First-principles data

- tetragonal Al2 Cr1 Ge1 (I4/mmm): r²SCAN density of states within about 0.4 eV of the Fermi energy 0.389 states/eV per atom, largest on-site spin moment 2.854 Bohr magnetons
- cubic Co1 Ge1 Ta1 (P-43m): PBEsol density of states within about 0.4 eV of the Fermi energy 0.595 states/eV per atom, ΔE relative to the F-43m configuration 395.8 meV atom⁻¹
- tetragonal Cr1 Pt1 (P4/mmm): LDA density of states within about 0.4 eV of the Fermi energy 1.032 states/eV per atom, largest on-site spin moment 1.570 Bohr magnetons; vs expt.: Cr1 Pt1 (CuAu (L1_0) type, P4/mmm): ordered moment 2.24 μB (for Cr, 298 K, neutron diffraction)
- tetragonal Ru2 Se7 Sr3 (I4/mmm): PBEsol density of states within about 0.4 eV of the Fermi energy 0.708 states/eV per atom
- Co2Ga3 (P-4c2): PBEsol density of states within about 0.4 eV of the Fermi energy 0.732 states/eV per atom
- In (R-3m): PBEsol density of states within about 0.4 eV of the Fermi energy 0.406 states/eV per atom
- rhombohedral Ag2 Cu1 Sn3 (R-3c): MS2 density of states within about 0.4 eV of the Fermi energy 0.368 states/eV per atom
- tetragonal In5 Ni1 (I4/mcm): PBEsol density of states within about 0.4 eV of the Fermi energy 0.357 states/eV per atom
- Nb4CO2N (P4/mmm): PBEsol density of states within about 0.4 eV of the Fermi energy 0.526 states/eV per atom
- trigonal In1 S7 Sb4 (P-3m1): HSE06 density of states within about 0.4 eV of the Fermi energy 0.220 states/eV per atom
- trigonal C2 Si1 V1 (P3m1), -1% uniaxial strain along [11-20]: OFR2 density of states within about 0.4 eV of the Fermi energy 0.362 states/eV per atom
- ReTe2 (Pa-3): r2SCAN+rVV10 density of states within about 0.4 eV of the Fermi energy 1.048 states/eV per atom, relative energy vs. the 2H polytype 27.82 meV atom⁻¹
- orthorhombic Cu3 Mo1 Ni3 Ru1 (Pmm2): PBEsol density of states within about 0.4 eV of the Fermi energy 1.119 states/eV per atom
- cubic Ni1 Re1 Sn1 (P-43m): rMS-RPBEl density of states within about 0.4 eV of the Fermi energy 0.975 states/eV per atom, spin polarization ratio near the Fermi energy 3.34 %, largest on-site spin moment 0.395 Bohr magnetons
- tetragonal As1 Mn1 Mo1 (P4/nmm), +3% uniaxial strain along [100]: PBEsol density of states within about 0.4 eV of the Fermi energy 0.731 states/eV per atom, largest on-site spin moment 2.887 Bohr magnetons, strain energy 1.927 meV atom⁻¹, uniaxial tensile stress (negative in compression) 1.528 GPa
- monoclinic Ge3 Mo4 Si1 Zr4 (Pm): r²SCAN density of states within about 0.4 eV of the Fermi energy 0.439 states/eV per atom, G_VRH 99.04 GPa, Hill-averaged Young's modulus 251.2 GPa, ν_VRH 0.268, polycrystalline longitudinal sound velocity 6.269 km s⁻¹, polycrystalline transverse sound velocity 3.529 km s⁻¹